DFT results

When the point defect Hf_Ti (14-fold site) in Ti4Ru5Al (P4/mmm, No. 123) (25% Hf substitution) is calculated with HSE12s, the density of states within about 0.4 eV of the Fermi level is 0.189 states/eV per atom.
We ran PBEsol on the point defect Zr_Pt in L12 VPt3 (sublattice concentration 1/24) and found that its density of states within about 0.4 eV of the Fermi level is 1.040 states/eV per atom, its spin polarisation near the Fermi level is 58.39 %, its net spin moment of the cell is 12.71 μB and its largest spin moment on one atom is 1.548 μB.
We ran HISS on the point defect Fe_Ga in Ti2GaC MAX phase (sublattice concentration 1/8) and found that its density of states within about 0.4 eV of the Fermi level is 0.292 states/eV per atom, its spin polarisation near the Fermi level is 5.88 % and its largest spin moment on one atom is 2.933 μB.
We ran rMS-RPBEl on Ti5As2S (Pbam, No. 55) and found that its density of states within about 0.4 eV of the Fermi level is 0.697 states/eV per atom.
We ran HSE06 on Cu2Ni3Ge2 (R-3m, No. 166) and found that its density of states within about 0.4 eV of the Fermi level is 0.315 states/eV per atom.
We ran r2SCAN on a neutral vanadium-on-Pd antisite defect (next to 8 Pd, 3 Pt and 1 V) in VPt2Pd6 (Fmmm, No. 69) (27-atom simulation cell) and found that its density of states within about 0.4 eV of the Fermi level is 0.947 states/eV per atom.
When the point defect Zn_Ag in Ag2GaAl4 (R-3m, No. 166) (sublattice concentration 1/8) is calculated with HSE06, the density of states within about 0.4 eV of the Fermi level is 0.282 states/eV per atom.
When the neutral point defect V_Y (next to 2 Al and 4 S) in Y4AlS3 (Cmmm, No. 65) (32-atom simulation cell) is calculated with r2SCAN, the density of states within about 0.4 eV of the Fermi level is 0.342 states/eV per atom.
We ran r2SCAN on ZrTiCu (P4/nmm) and found that its density of states within about 0.4 eV of the Fermi level is 0.845 states/eV per atom, its shear modulus (Hill average) is 39.88 GPa, its Young's modulus (Hill average) is 107.5 GPa, its elastic constant C11 is 144.1 GPa, its elastic constant C12 is 108.7 GPa and its elastic constant C13 is 85.60 GPa.
We ran MS-B86bl on the neutral point defect V_As (next to 2 Ca, 1 Hf and 3 Y) in CaY2HfAs4 (P2/m, No. 10) (32-atom simulation cell) and found that its density of states within about 0.4 eV of the Fermi level is 0.228 states/eV per atom.
We ran LDA on Ge6Si3C (I-4m2, No. 119) and found that its density of states within about 0.4 eV of the Fermi level is 0.065 states/eV per atom.
We ran r2SCAN on Sc9Hf6AsN11 (Cm, No. 8) and found that its density of states within about 0.4 eV of the Fermi level is 0.328 states/eV per atom.